Calculated properties

InP₀.₀₆₂₅As₀.₉₃₇₅/indium phosphide heterostructure on In₀.₈₁₂₅Al₀.₁₈₇₅As(001) | HSE06 with spin–orbit coupling | electron barrier from the first layer into the second: 0.436 eV | hole barrier from the first layer into the second: 0.352 eV | computed first layer's gap: 0.370 eV | computed second layer's gap: 1.158 eV
Al₀.₂₅In₀.₇₅P/GaP₀.₁₂₅As₀.₈₇₅ heterostructure on GaAs(001) | HSE06 with spin–orbit coupling | electron barrier from the first layer into the second: -0.136 eV | hole barrier from the first layer into the second: -0.466 eV | computed first layer's gap: 2.002 eV | computed second layer's gap: 1.401 eV